Simulation summary

* Sn2GeSiO8 (space group #35), +1% biaxial strain in the (001) plane: PBE a 6.551 Å, lattice constant b 6.567 Å, cell parameter along the c axis 6.033 Å, density ρ 5.965 g cm⁻³, nearest-neighbor distance averaged over all atoms 1.895 Å, shortest bond length from O to its first coordination sphere 1.809 Å
* NbGaSe4 (space group #10), +1.6% biaxial strain in the (100) plane: PBE+D3(BJ) a 5.704 Å, lattice constant b 3.562 Å, cell parameter along the c axis 6.618 Å, density ρ 5.916 g cm⁻³, nearest-neighbor distance averaged over all atoms 2.565 Å, shortest bond length from Ga to its first coordination sphere 2.544 Å
* TaRuRhCo (space group Pmmm), at 7.5 GPa: PBE a 3.744 Å, lattice constant b 3.783 Å, cell parameter along the c axis 3.823 Å, density ρ 13.61 g cm⁻³, nearest-neighbor distance averaged over all atoms 2.661 Å, shortest bond length from Ta to its first coordination sphere 2.661 Å
* GaV6ScGe5 (space group #187): PBE a 5.183 Å, cell parameter along the c axis 8.608 Å